Computed values

| formula | space group | system | theory | remark | result | expt. |
|---|---|---|---|---|---|---|
| In₃B₅N₈ | P3m1, trigonal | - | PBE+rVV10L | - | density of electronic states g(E) within roughly 0.4 eV on either side of the Fermi level 0.254 states/eV per atom | - |
| alpha-Ti₃AlC₂ | - | -2% (0001) biaxial strain | LDA | - | theoretical band gap 0.00 eV | unstrained Ti3AlC2 (MAX phase, P63/mmc): band gap 0 eV (a metal, no gap) |
| In₄NSb₃ | Amm2, orthorhombic | - | LDA | - | density of electronic states g(E) within roughly 0.2 eV on either side of the Fermi level 0.300 states/eV per atom | - |
| fluorite-type NiSi₂ | - | - | PET-MAD-S 1.6 (machine-learned potential) | without LO-TO splitting | highest Γ-point phonon frequency 330 cm-1 | - |
| Ba₂ZrSnO₆ | P4/mmm, tetragonal | - | SevenNet-l3i5+D3(BJ) (machine-learned potential) | - | mean atomic volume 14.8 Å³ per atom | - |
| Cs4PF | Pmn21 | +4.5% biaxial strain in the (001) plane | optB88-vdW | doubtful: it relaxed to a cell whose proportions differ from the given one's by over 8% | mean atomic volume 37.9 Å³ per atom | - |
| Pt | - | - | rVV10 | - | Fermi-level density of states 2.217 states/eV per atom; mean Fermi velocity ⟨v_F⟩ 3.633 10⁵ m/s; G_VRH 48.32 GPa; Young's modulus (Voigt–Reuss–Hill average) 135.3 GPa; elastic constant C11 276.4 GPa; elastic constant C12 200.9 GPa | shear modulus 63 GPa, Young's modulus 171 GPa (face-centered cubic), C11 346.7 GPa (single crystal, 300 K), C12 250.7 GPa (cubic, single crystal) |
| rutile TiO2 | P42/mnm | -3% biaxial strain in the (100) plane | PET-MAD-S 1.6 (machine-learned potential) | without LO-TO splitting | highest Γ-point phonon frequency 806 cm-1 | unstrained TiO2 (rutile, P42/mnm): highest zone-centre phonon 826 cm⁻¹ (Raman-active B2g mode) |
| Hg2SbCl | R3m | - | PBEsol | - | density of electronic states g(E) within roughly 0.2 eV on either side of the Fermi level 0.191 states/eV per atom; mean Fermi velocity ⟨v_F⟩ 3.468 10⁵ m/s | - |
| ScGeSbTe₄ | I4̄m2, tetragonal | +0.75% (001) biaxial strain | PBE | - | mean atomic volume 31.4 Å³ per atom | - |
| ZrGeO₄ | Cmmm, orthorhombic | - | MACE-MPA-0 (machine-learned potential) | - | lowest zone-center optical phonon frequency (negative if imaginary) 134.6 cm-1 | - |
| BN | - | sheet, +1.2% uniaxial strain along a shortest lattice vector | LDA | - | ionization potential 6.11 eV | - |